Simulation summary

monoclinic ordered In$_{0.4}$Ga$_{0.4}$Al$_{0.2}$P in No. 8 by DFT (PBEsol) => lattice parameter along the a axis 13.16 Å, unit-cell parameter b 3.965 Å, c lattice constant 9.731 Å, mass density 4.134 g cm⁻³, average nearest-neighbor distance 2.391 Å, lattice parameter β (conventional cell) 119.4 °
hexagonal AlBNAs in No. 187 by PBE+D3(BJ) => lattice parameter along the a axis 3.256 Å, c lattice constant 6.527 Å, mass density 3.510 g cm⁻³, average nearest-neighbor distance 1.880 Å, average distance from As to its 3 nearest neighbors 1.880 Å
monoclinic ordered PtSi$_{0.25}$Ge$_{0.75}$ in No. 6 by r2SCAN meta-GGA => lattice parameter along the a axis 5.746 Å, unit-cell parameter b 3.675 Å, c lattice constant 6.103 Å, lattice parameter β (conventional cell) 90.16 °
tetragonal Pd$_5$MgP in No. 123 by r2SCAN meta-GGA => lattice parameter along the a axis 3.910 Å, c lattice constant 6.913 Å
trigonal ZnSiSb$_2$ in No. 156 by DFT (PBE) => lattice parameter along the a axis 4.318 Å, c lattice constant 7.093 Å, mass density 4.886 g cm⁻³, average nearest-neighbor distance 2.617 Å, shortest interatomic distance d$_{min}$ 2.582 Å
InGa3Sb4 in Amm2 by DFT (PBE) => lattice parameter along the a axis 4.463 Å, unit-cell parameter b 8.935 Å, c lattice constant 12.62 Å
MnSiO4 in Cmmm by DFT (PBE) => lattice parameter along the a axis 6.164 Å, unit-cell parameter b 6.186 Å, c lattice constant 2.755 Å
orthorhombic TaScGe$_4$ in No. 22 by DFT (PBE) => lattice parameter along the a axis 5.180 Å, unit-cell parameter b 8.844 Å, c lattice constant 9.028 Å, mass density 8.293 g cm⁻³, average nearest-neighbor distance 2.698 Å, average distance from Ge to its 10 nearest neighbors 2.862 Å
trigonal ordered GaSe$_{0.75}$S$_{0.25}$ in No. 156, silicon at the gallium position (site 3 of 4), sublattice concentration 1/16 by PBE+D3(BJ) => lattice parameter along the a axis 3.747 Å, c lattice constant 15.64 Å, average distance from the dopant site to its 4 nearest neighbors 2.394 Å, ΔV$_{atom}$/V$_{atom}$ -0.256 %
monoclinic ordered Ge$_{0.75}$Si$_{0.25}$ in No. 12, indium at the silicon position, biaxial ε$_∥$ = +1% on (11$\bar{2}$0), doping level 1/8 by DFT-LDA => lattice parameter along the a axis 6.866 Å, unit-cell parameter b 3.925 Å, c lattice constant 13.07 Å, average distance from the dopant site to its 4 nearest neighbors 2.530 Å, ΔV$_{atom}$/V$_{atom}$ 0.452 %
tetragonal WGeSi in No. 107, indium at the germanium position, sublattice concentration 1/9 by DFT (PBEsol) => lattice parameter along the a axis 3.268 Å, c lattice constant 8.094 Å, average distance from the dopant site to its 10 nearest neighbors 2.732 Å, ΔV$_{atom}$/V$_{atom}$ 1.650 %
TaC, (110) thin film, roughly 9 angstroms thick by DFT (PBEsol) => lattice parameter along the a axis 3.142 Å, unit-cell parameter b 4.443 Å, average nearest-neighbor distance 2.160 Å, vertical distance between the top and bottom atoms 7.901 Å
pyrite-type RhSe2 in Pa-3 by DFT (PBE) => lattice parameter along the a axis 6.082 Å, mass density 7.700 g cm⁻³, average nearest-neighbor distance 2.526 Å, shortest interatomic distance d$_{min}$ 2.526 Å [experiment: a = 5.964 Å (C2), density = 8.012 g/cm³ (pyrite, powder, X-ray density)]
rhombohedral ordered CdSn$_{0.5}$Ge$_{0.5}$O$_3$ in No. 146 by DFT (PBE) => lattice parameter along the a axis 5.471 Å, c lattice constant 13.68 Å
trigonal Ti$_2$HfN$_3$ in No. 164, oxygen at the nitrogen position (site 1 of 4), O doping level: 16.7% by DFT (PBE) => lattice parameter along the a axis 3.076 Å, c lattice constant 15.20 Å, average distance from the dopant site to its 6 nearest neighbors 2.281 Å, ΔV$_{atom}$/V$_{atom}$ 0.596 %
trigonal ordered ZnSe$_{0.5}$Te$_{0.5}$ in No. 156, aluminum at the zinc position (next to 1 Se and 3 Te), Al doping level: 12.5% by r2SCAN meta-GGA => lattice parameter along the a axis 4.200 Å, c lattice constant 6.848 Å, average distance from the dopant site to its 4 nearest neighbors 2.583 Å, ΔV$_{atom}$/V$_{atom}$ 2.003 %
2H-WSSe in P63mc, Sb substituting for Se, 1 in 8 by PBE+D3(BJ) => lattice parameter along the a axis 3.218 Å, c lattice constant 12.52 Å, average distance from the dopant site to its 3 nearest neighbors 2.773 Å, ΔV$_{atom}$/V$_{atom}$ 0.965 %
In4BAs2Sb3 in Cm by DFT (PBEsol) => lattice parameter along the a axis 7.447 Å, unit-cell parameter b 4.300 Å, c lattice constant 18.03 Å
monoclinic Ga$_2$InN$_3$ in No. 8 by DFT (PBE) => lattice parameter along the a axis 5.776 Å, unit-cell parameter b 10.02 Å, c lattice constant 5.782 Å, mass density 6.237 g cm⁻³, average nearest-neighbor distance 1.997 Å, lattice parameter β (conventional cell) 109.4 °
rhombohedral MoSSe in No. 160, phosphorus at the sulfur position, biaxially strained by -3% in the ordered crystal's own (0001) plane, 1 out of 12 by PBE+D3(BJ) => lattice parameter along the a axis 3.120 Å, c lattice constant 18.36 Å, average distance from the dopant site to its 3 nearest neighbors 2.401 Å, ΔV$_{atom}$/V$_{atom}$ -1.973 %
orthorhombic ordered Ge$_{0.25}$Si$_{0.75}$O$_2$ in No. 65, indium at the silicon position (site 2 of 2), sublattice concentration 1/6 by DFT (PBE) => lattice parameter along the a axis 6.285 Å, unit-cell parameter b 6.176 Å, c lattice constant 5.652 Å, average distance from the dopant site to its 6 nearest neighbors 2.075 Å, ΔV$_{atom}$/V$_{atom}$ 8.204 %
CuPt-ordered In$_{0.5}$Al$_{0.5}$P in No. 160, tin at the indium position, sublattice concentration 1/7 by DFT (PBE) => lattice parameter along the a axis 4.037 Å, c lattice constant 20.08 Å, average distance from the dopant site to its 4 nearest neighbors 2.576 Å, ΔV$_{atom}$/V$_{atom}$ 0.325 %
tetragonal SnTiBa$_2$O$_6$ in No. 123 by DFT (PBE) => lattice parameter along the a axis 4.106 Å, c lattice constant 8.171 Å, mass density 6.476 g cm⁻³, average nearest-neighbor distance 2.185 Å, average distance from Ti to its 6 nearest neighbors 2.023 Å
monoclinic K$_3$SbO$_4$ in No. 13, cesium at the potassium position (site 2 of 3), sublattice concentration 1/12 by DFT (PBEsol) => lattice parameter along the a axis 6.529 Å, unit-cell parameter b 7.598 Å, c lattice constant 5.703 Å, average distance from the dopant site to its 6 nearest neighbors 2.852 Å, ΔV$_{atom}$/V$_{atom}$ 3.908 %
LaY in P-6m2 by DFT (PBEsol) => lattice parameter along the a axis 3.619 Å, c lattice constant 5.787 Å, mass density 5.762 g cm⁻³, average nearest-neighbor distance 3.569 Å, average distance from La to its 12 nearest neighbors 3.594 Å
orthorhombic NiFe$_2$MnB$_2$ in No. 42 by r2SCAN meta-GGA => lattice parameter along the a axis 4.233 Å, unit-cell parameter b 7.225 Å, c lattice constant 7.228 Å
bcc K by DFT (PBEsol) (remark: doubtful) => lattice parameter along the a axis 5.211 Å, average nearest-neighbor distance 4.513 Å, average distance from K to its 8 nearest neighbors 4.513 Å [experiment: a = 5.321 Å (bcc, 293 K)]
orthorhombic VTiO$_4$ in No. 65 by DFT (PBE) => lattice parameter along the a axis 6.518 Å, unit-cell parameter b 6.578 Å, c lattice constant 2.906 Å
tetragonal NiTiSi$_2$ in No. 123 by DFT (PBEsol) => lattice parameter along the a axis 3.771 Å, c lattice constant 3.497 Å
monoclinic ordered W$_{0.5}$Mo$_{0.5}$SSe in No. 6 by r2SCAN+D3(BJ) => lattice parameter along the a axis 6.630 Å, unit-cell parameter b 3.236 Å, c lattice constant 11.20 Å, mass density 7.243 g cm⁻³, average nearest-neighbor distance 2.443 Å, lattice parameter β (conventional cell) 106.8 °
ZnI$_2$, bromine at the iodine position in a sheet, sublattice concentration 1/24 by r2SCAN meta-GGA => lattice parameter along the a axis 4.162 Å, vertical distance between the top and bottom atoms 3.317 Å, average distance from the dopant site to its 2 nearest neighbors 2.449 Å, areal strain based on area per atom -0.669 %
HfCoNiSi2 in C2/m, Zn substituting for Co, 1 in 6 by DFT (PBEsol) => lattice parameter along the a axis 10.38 Å, unit-cell parameter b 3.695 Å, c lattice constant 7.393 Å, average distance from the dopant site to its 4 nearest neighbors 2.341 Å, ΔV$_{atom}$/V$_{atom}$ 1.131 %